- WO3 [P21/c], Cd on W's site: r2SCAN with HSE06 band edges (remark: the carriers may be the host's own; a charge may not be stable; the host's gap is unsure; the carriers probably lie mostly on the host's atoms) ε(4+/3+) − Ev 0.50 eV, Ec − ε(4+/3+) 2.61 eV
- amorphous HfO₂ with 6.7 F atoms/nm², surface F atom (bonded to Hf; accepting an H bond from O; 1.6 Å below the adsorbate-free surface's top heavy atom) beside intact adsorbed EtOH, 0.84 nm⁻² coverage: r2SCAN ΔSCF on r2SCAN+rVV10 geometries (remark: its lab check passed, but had no case like this; one small patch, and a learned potential made the glass; the surface is metastable, as it has a lower form; a bond of the surface opens) F 1s binding energy (referenced to the vacuum level of the adsorbate-free surface, calibrated to one measured line) 690.84 eV
- clean Mo(110), band of the bend of CH bonded to two C and three Mo (mixed with the C-C stretch of C bonded to three C and Mo; the 4th highest in wavenumber of 4 such; one mode per cell) at the reacting site after the step Pt(MeCp)Me3 → Pt(MeCp)Me2* + Me*, A_cell = 1.1 nm²: r2SCAN+rVV10 (remark: not checked against measurements; other bonds also changed, which the equation doesn't show; the product may have lower forms) out-of-plane IR intensity per cell 0.3 km/mol
- oxygen vacancy (V_O) in amorphous gallium zinc oxide with Ga:Zn = 5:1, structure 4, 174 atoms per cell: HSE06 (relaxed in HSE06) (remark: a learned potential made the glass; not checked against measurements; the RPA puts such levels lower in energy) EC − ε(+2/0) with each charge state at its lowest-energy site 0.59 eV
- the reaction Al(CH3CH(CH2)CH3)I2* → Al(CH3CH(CH2)CH3)I* + I* on Al/Cu-terminated θ-CuAl2(101): harmonic transition-state theory on rev-vdW-DF2 (remark: this method missed its lab check on barriers) decadic logarithm of the forward rate coefficient in s⁻¹ at 200 °C 12.2, decadic logarithm of the forward rate coefficient in s⁻¹ at 300 °C 12.3, decadic logarithm of the forward rate coefficient in s⁻¹ at 400 °C 12.3, log10 of the backward rate constant in site⁻¹ s⁻¹ at 300 °C and unit coverages 11.6, log10 γ at 300 °C, γ = reaction probability per gas-surface collision 0.0
- monoclinic ZrO₂, V(O)–Y(Zr), lowest-energy structure taken separately for each charge: DFT (r2SCAN) (remark: not checked against measurements) algebraically smallest eigenvalue of Pij, the elastic dipole tensor, in the +1 charge state with EF at the valence-band edge (positive if the crystal expands) 3.6 eV, intermediate principal value of the elastic dipole tensor (positive = expansive) for charge state +1, Fermi level at the VBM 6.7 eV, P1 in the +1 charge state for EF = Ev (elastic dipole principal values ordered P1 ≥ P2 ≥ P3, positive for dilatation of the crystal) 7.3 eV
- HfO₂:Gd (Pca2₁, 6.25% cation-site substitution, 1.56% of O sites vacant for charge balance), biaxially strained (+1%) (001) film, single Hf₃₀Gd₂O₆₃ SQS, coherent polarization reversal by exchange of the polar and nonpolar spacer layers: DFT (r2SCAN) (remark: the same calculation in r2SCAN+rVV10 missed its lab check; real films switch at far lower fields) intrinsic coercive field for forward switching, from the steepest slope of the energy path 17.5 MV/cm, intrinsic coercive field for backward switching, from the steepest slope of the energy path 18.0 MV/cm
- amorphous In-Ga oxide (In:Ga = 1:2), Ga atom (bonded to 4 O; 3.92 Å from the defect) at interstitial H (charge -1; as H on metal; nearest metals Ga at 1.7 Å, Ga at 1.9 Å, In at 3.3 Å, Ga at 3.4 Å and Ga at 3.4 Å): HSE06 on r2SCAN geometries (remark: such values missed their lab check; a learned potential made the glass; usually not the lowest form at this charge) nuclear quadrupole coupling constant C_Q of ⁷¹Ga -8.3 MHz
- monolayer SnSe2 on a polar monolayer of α-In2Se3-type Al2Se3, 1×1 on 1×1 cells, the polar layer strained to fit, the polar layer's dipole away from SnSe2, which lies on its sixfold side: rev-vdW-DF2 with spin-orbit coupling (remark: not checked against measurements) valence band edge Ev at the zone centre relative to the vacuum above the top surface -6.102 eV, contribution of layer 1 from the bottom to the valence band maximum 0.00 %, contribution of layer 2 from the bottom to the valence band maximum 100 %, vacuum-aligned CBM at M (top-side vacuum reference) -5.424 eV, CBM weight on layer 1 from the bottom 8 %, CBM weight on layer 2 from the bottom 92 %
- ZrCpCl3 adsorbed on Si-terminated ZrSi2(021) (axes c < a < b): r2SCAN+rVV10//rev-vdW-DF2 (remark: the same calculation in rev-vdW-DF2 missed its lab check) ΔE_ads (negative for stable adsorption) -1.54 eV, E_f (vs. Zr(s), CH₄(g), HCl(g), H₂(g)) -0.79 eV
- ferroelectric Pca2_1 Hf₀.₅Zr₀.₅O₂(001) film sandwiched between W(110) electrodes under short-circuit conditions, 8 cation planes, ordered alloy, bcc W strained to fit, abrupt single-domain slab, polarization taken from cubic fluorite, bottom to top, H interstitial sitting between cation planes 7 and 8 from the bottom, one per 79 Å², neutral cell: LDA on r2SCAN+rVV10 geometries (remark: not checked against measurements) defect formation energy of the additional H, from H₂ at 0 K, without corrections 0.45 eV
- GaN, Taᵢ, total magnetization (μB): 0 for q = +5, 1 for q = +4: HISS (remark: the same atoms are lower as another defect; an unsure charge correction; such values missed their lab check) relaxation energy in charge state +5, from the equilibrium geometry of charge state +4 0.77 eV, Huang-Rhys parameter for charge state +5, from the relaxed geometry of charge state +4 23, effective vibrational energy ħΩ of the charge +5 state along the +5/+4 configuration coordinate 29 meV, relaxation energy in charge state +4, from the equilibrium geometry of charge state +5 0.83 eV, Huang-Rhys parameter for charge state +4, from the relaxed geometry of charge state +5 25, effective vibrational energy ħΩ of the charge +4 state along the +5/+4 configuration coordinate 29 meV
- O3 adsorbed on α-quartz SiO2(10-10) with 7.6 vicinal silanols per nm², coverage 0.76 per nm², intact: r2SCAN+rVV10 Bader charge on the adsorbate (net, positive for electron loss) -0.03 e, vacuum energy level shift on adsorption -0.14 eV
- α-Al₂O₃ [No. 167], Ir(Al), charge -3, spin 1/2, about C1 symmetry, nucleus: Ir with 3 O at 1.98 to 2.25 Å, part of the defect and with the most spin: hybrid DFT (HSE06) (remark: transition-metal guests' couplings missed their lab check; this charge is never the stable one; the orbital term is left out, and may be large; the isotropic part lacks core polarization; in a test radical the isotropic part was over 25% off the all-electron value) anisotropic ¹⁹³Ir hyperfine constant b (A∥ = a + 2b) -14.9 MHz
- YF3(010), reaction Y* + 3 F* + 2 HCOOH(g) → Y vacancy + YF(HCOO)2(g) + 2 HF(g) at a top Y atom (originally bonded to 8 F), 1.66 nm² cell: rev-vdW-DF2//r2SCAN+rVV10 (remark: r2SCAN+rVV10 missed its lab check on which materials etch) overall reaction energy per removed atom 5.12 eV
- Ir [No. 225], step edge parallel to [11̄0] between (110) terraces, single-layer height, without reconstruction: RPBE on rescaled PBEsol geometries (remark: not checked against measurements; not converged with the slab's thickness or the k-mesh; the unreconstructed terrace may be unstable against steps; not resolved from the numerical error) step-step repulsion strength A (energy per length A/w² at step spacing w) 403 meV Å